First-principles data

GeSiO4 in P-42_1m, antimony atom occupying a germanium lattice site (SbGe), 1-in-4 replacement / DFT (LDA) (remark: doubtful) / substitution energy 3.56 eV
ruthenium germanide (RuGe) in Pm-3m, platinum atom occupying a ruthenium lattice site (PtRu), 1-in-16 replacement / DFT (r2SCAN) (remark: doubtful) / substitution energy 0.47 eV
GeSi2 in P-3m1, arsenic atom occupying a silicon lattice site (AsSi) (next to 1 Ge and 3 Si), -1.2% biaxial strain in the (0001) plane (cubic {111}), 1 in 36 substituted / DFT (PBEsol) / substitution energy 0.42 eV
In2Ge2O7 in Fd-3m, Mg substituting for In, 1 in 8 / MACE-MPA-0 (machine-learned potential) / substitution energy -1.59 eV
Ge3Si3N8 in Cc, bismuth atom occupying a germanium lattice site (BiGe) (site 3 of 3), 1-in-6 replacement / DFT (PBE) / substitution energy 4.55 eV
potassium gold antimonide (K3Au3Sb2) in R-3m, selenium atom occupying an antimony lattice site (SeSb), 1-in-8 replacement / rVV10 (remark: doubtful: it includes the strain energy of another functional's geometry) / substitution energy -0.10 eV
intermetallic Ir3Pt in Cmmm, gold atom occupying a platinum lattice site (AuPt), 1-in-8 replacement / DFT (PBE) / substitution energy 1.04 eV
GeSi9C2 in Cm, aluminum atom occupying a silicon lattice site (AlSi) (site 4 of 9), 1-in-18 replacement / r2SCAN+SOC (remark: doubtful: it includes the strain energy of another functional's geometry) / substitution energy 0.33 eV